[DFT-PBEsol] K2Si2O5 (I41/a): electron effective mass = 0.52 electron masses